DFT results

- SrRuSi2 in P21/m, (010) surface, 8.1 Å film: r2SCAN E_surf 1.22 J/m2
- Pd3Cu3Ga2 in Pmmm, neutral Cu vacancy (next to 4 Cu, 4 Ga and 4 Pd), supercell of 32 atoms: optB88-vdW D(E) averaged from about 0.4 eV below to about 0.4 eV above EF 0.289 states/eV per atom
- Fe6SiGe2 in P31m, neutral Fe vacancy (4-fold site), 27-atom cell: r2SCAN D(E) averaged from about 0.4 eV below to about 0.4 eV above EF 0.519 states/eV per atom, near-EF spin polarization -54.53 %, M_tot per cell 37.91 Bohr magnetons, maximum atom-resolved spin moment 2.691 Bohr magnetons
- Ti5Se4 in I4/m, Ti-site In (12-fold site), substitution level 1/15: PBEsol substitutional energy 1.85 eV
- CaMgGe(001) in Pnma, 16.6 Å thick: PBEsol valence band maximum below the vacuum level 2.60 eV
- RbKAuP in Ama2, P-site Si, substitution level 1/8: HSE06 calculated widest gap in the density of states around EF 0.875 eV, calculated energy gap between occupied and unoccupied states 0.875 eV, M_tot per cell 1 Bohr magnetons, maximum atom-resolved spin moment 0.159 Bohr magnetons
- Ca2RuRhO6(110) in C2/m, 8.9 Å thick: PBEsol (remark: doubtful) E_vac − EF 4.76 eV
- SrAgBi in F-43m, (110) surface, 10.0 Å film: PBEsol E_surf 0.62 J/m2
- Hg3Zn4S7 in I-4m2, Cl substituting for S (site 2 of 4), 1 in 14: HSE06 (remark: doubtful: it includes the strain energy of another functional's geometry) substitutional energy 0.86 eV
- TaMoS3Te in Pm, neutral S vacancy (site 6 of 6), 24-atom simulation cell, with respect to the elemental phases: r2SCAN+rVV10 ΔEf 3.31 eV
- V12MnAl3 in Pmmm, neutral V vacancy (site 2 of 5), 32-atom cell: HSE06 D(E) averaged from about 0.4 eV below to about 0.4 eV above EF 0.748 states/eV per atom
- Nb3Ni in Pm-3n: BEEF-vdW D(E) averaged from about 0.4 eV below to about 0.4 eV above EF 1.162 states/eV per atom
- La3YO6 in P-6m2, F substituting for O, 1 in 18: PBEsol calculated widest gap in the density of states around EF 1.500 eV, calculated energy gap between occupied and unoccupied states 0.000 eV
- La2Au4Ga3Si in P-4m2, neutral antisite La on the Ga sublattice (4-fold site), 30-atom simulation cell, with respect to the elemental phases: HSE06 (remark: doubtful: it includes the strain energy of another functional's geometry) ΔEf 1.03 eV
- SnZrNb2S8 in P3m1, neutral S vacancy (site 3 of 8), 48-atom simulation cell, with respect to the elemental phases: rVV10 ΔEf 3.69 eV
- Ca5Pd4Ag in P4/mmm, (101) surface, 13.7 Å film: HISS (remark: doubtful: it includes the strain energy of another functional's geometry) E_surf 1.10 J/m2
- Y2Pt9Sb in P4/mmm, Y-site Lu, substitution level 1/4: TM (remark: doubtful: it includes the strain energy of another functional's geometry) substitutional energy -0.23 eV
- La2PbSnO6 in R3, N substituting for O (3-fold site), 1 in 24: HSE06 calculated widest gap in the density of states around EF 2.148 eV, calculated energy gap between occupied and unoccupied states 1.264 eV, M_tot per cell 1 Bohr magnetons, maximum atom-resolved spin moment 0.424 Bohr magnetons
- Ge3S2I2 in C2/m, free-standing 2D crystal, 2 monolayers: HISS+SOC electron affinity (EA) 3.94 eV
- CaNi2Ga in C2/m, Ca-site Na (20-fold site), substitution level 1/9: LDA (remark: doubtful: it includes the strain energy of another functional's geometry) substitutional energy 1.01 eV
- AuSb(11-20) in R-3m, 4.1 Å thick: HSE06 calculated band gap 0.00 eV
- NbW(010) in Cmmm, 6.8 Å thick: PBEsol D(E) averaged from about 0.2 eV below to about 0.2 eV above EF 0.999 states/eV per atom
- Ti3MnFe2 in P4/mmm: PBEsol stiffness matrix element C13 108.3 GPa, stiffness matrix element C33 391.8 GPa, stiffness matrix element C44 64.90 GPa, maximum atom-resolved spin moment 0.441 Bohr magnetons, polycrystalline Poisson's ratio ν (Hill average) 0.309
- Y3RuGa3Ge2 in P31m, neutral Y vacancy, 27-atom simulation cell, with respect to the elemental phases: PET-OMAD-S (machine-learned potential) ΔEf 3.51 eV
- 2H-tin(IV) sulfide: PET-MAD-S 1.6+D3(BJ) (machine-learned potential) mean atomic volume 22.9 Å^3/atom
- ordered InP0.5Sb0.5(010) in Cm, 4.4 Å thick: PBEsol valence band maximum below the vacuum level 5.06 eV
- Hf3Zn3N in Fd-3m, Zn-site Ga (12-fold site), substitution level 1/12: HISS D(E) averaged from about 0.4 eV below to about 0.4 eV above EF 0.458 states/eV per atom
- VMo in Fd-3m: v2-sregTM D(E) averaged from about 0.2 eV below to about 0.2 eV above EF 0.853 states/eV per atom, average electron speed at the Fermi level 5.253 10⁵ m/s
- Sr2IrO3(100) in Immm, 5.5 Å thick: HSEsol (remark: doubtful: it includes the strain energy of another functional's geometry) E_surf 1.46 J/m2
- Ti8Fe3CoIn4 in P1: BEEF-vdW D(E) averaged from about 0.4 eV below to about 0.4 eV above EF 0.896 states/eV per atom
- Ta2CN(11-20) in P3m1, 4.8 Å thick: r2SCAN D(E) averaged from about 0.2 eV below to about 0.2 eV above EF 0.362 states/eV per atom
- potassium plumbite in P-1, O-site N (site 1 of 4), substitution level 1/16: SevenNet-0 (machine-learned potential) substitutional energy 4.93 eV